Simulation summary

With WC, we obtain for V(Sc)⁰ in Ba3Sc2TaO9 (space group P-3m1, trigonal) (30-atom supercell) a density of states within about 0.4 eV of the Fermi energy of 0.855 states/eV per atom.